First-principles data

pristine W(110), trimethylamine adsorbed, lateral cell area: 1.13 nm²
functional: transition-state theory on r2SCAN+rVV10
activation energy for molecular desorption from the Arrhenius equation at 250 °C: 1.32 eV
log10 A (s⁻¹), molecular desorption, 250 °C: 17.0
base-10 logarithm of the rate constant for desorption of the intact molecule in s⁻¹ at 150 °C: 1.2
base-10 logarithm of the rate constant for desorption of the intact molecule in s⁻¹ at 250 °C: 4.3
base-10 logarithm of the rate constant for desorption of the intact molecule in s⁻¹ at 350 °C: 6.3
base-10 logarithm of the rate constant for desorption of the intact molecule in s⁻¹ at 450 °C: 7.7